{"compound": "a free-standing (101) film of 6 cation layers cut from tetragonal (P42/nmc) ZrO2", "system": "indexed on a 3.6 × 3.6 × 5.2 Å cell, bare, doped with 1 Sr for Zr and 1 O vacancy per 45 Å² cell, dopants in the second cation layer", "method": "LDA on r2SCAN+rVV10 geometries", "remark": "not checked against measurements", "ΔE_sol (host + rock-salt SrO → doped host + monoclinic ZrO₂) [eV per Sr]": -0.595, "dopant-induced shift in the vacuum-level step ΔE_vac (dopant side minus far side) [eV]": -0.79}
{"compound": "slab model of the orthorhombic Pca21 Hf₀.₅Zr₀.₅O₂ (100) surface (free-standing, 6 cation layers)", "system": "polar axis c, Hf and Zr in alternate planes, 1×2 cell, bare, doped with 1 Sr for Hf and 1 O vacancy per 51 Å² cell, dopants in the second cation layer at the face with the lower vacuum level before doping", "method": "LDA on r2SCAN+rVV10 geometries", "remark": "not checked against measurements; includes a lasting rearrangement of the host", "ΔE_sol (host + rock-salt SrO → doped host + monoclinic HfO₂) [eV per Sr]": 0.190, "doping-induced change in the vacuum-level step (face with the higher undoped vacuum level minus face with the lower) [eV]": 0.33}